Computed values

Q: What does LDA give for CuAgIn$_{4}$Sn$_{4}$ (Amm2) (remark: doubtful: it includes the strain energy of another functional's geometry)?
A: The alloy formation enthalpy from the Fmm2 parent compounds AgIn$_{2}$Sn$_{2}$ and CuIn$_{2}$Sn$_{2}$ is 11.09 meV atom⁻¹.

Q: What does PBEsol give for Rb$_{2}$LuGaBrCl$_{5}$ (P1)?
A: The formation energy from the elements is -1.86 eV/atom.

Task: estimate the PBEsol result for InAl4P5 (R3m) (-0.5% biaxial strain in the (0001) plane).
Answer: lowest zone-center optical phonon frequency (negative if imaginary) 48.87 1/cm, average κ$_{L}$ at 300 K 29.64 W/m-K, lattice thermal conductivity κ$_{⊥}$ (normal to c) at 300 K 38.25 W/m-K and isotropic average of the lattice thermal conductivity tensor at 300 K in the absence of isotopic disorder 29.68 W/m-K

Q: What does HSE06 give for Mo$_{2}$RhNi (I4/mmm) (remark: doubtful: it includes the strain energy of another functional's geometry)?
A: The formation energy from the elements is -0.01 eV/atom.